Calculations on Rb2Yb5Si12 [Immm] with r2SCAN+rVV10 yield a net magnetic moment of 0.00 μB per atom.